[PBEsol on r²SCAN geometries] clean Pt(111) surface, one impact of a neutral 6.8 eV Xe atom, incident at 45° from the normal, on a line that passes 1.34 Å from Pt at the top and 1.03 Å from Pt at the top, slab at 0 K, at the moment of the greatest force on the projectile (remark: not checked against measurements; one trajectory, not a mean): potential energy relative to the slab at rest and the projectile at infinity = 2.28 eV
[r2SCAN] Br-Si(100)(2×1) with one Si-Br bond on each dimer atom, one impact of a neutral 25 eV Ar atom, incident along the normal, on a line that passes 0.53 Å from Si 2.5 Å below the top and 1.39 Å from Si 3.8 Å below the top, slab at 0 K, at the moment of the greatest force on the projectile (remark: not checked against measurements; one trajectory, not a mean): potential energy relative to the slab at rest and the projectile at infinity = 13.03 eV